interstitial H near the Al2O3/GaAs(001) interface, the GaAs being As-terminated, 2.4 Å into the GaAs from interface 2, the lower As-terminated (001) face of GaAs against Al2O3, bonded to 1 As at charge +1, bonded to 1 Ga at charge -1; HSE06 (remark: one site in one model; a metastable level; its depth differs with its charge; this method missed its lab check; includes rebonding); vertical level above valence band of GaAs (charge 0 to -1) 1.35 eV; relaxation energy after the vertical transition (charge 0 to -1) 1.32 eV; mass-weighted displacement ΔQ between the charge states (0/-1) 8.6 amu^½ Å